Simulation summary

Al$_{2}$GaScN$_{4}$ in Pm, under an applied pressure of 16 GPa / r2SCAN / volume per atom 11 Å^3/atom
AlScN$_{2}$ in R3m / r2SCAN / volume per atom 12 Å^3/atom
Rh3PtGa2 in P2/m / PBEsol+SOC / calculated E$_{gap}$ 0.0 eV
ZrLu$_{2}$Mg$_{2}$ in I4/mmm / PET-OMAD-S (machine-learned potential) / volume per atom 24 Å^3/atom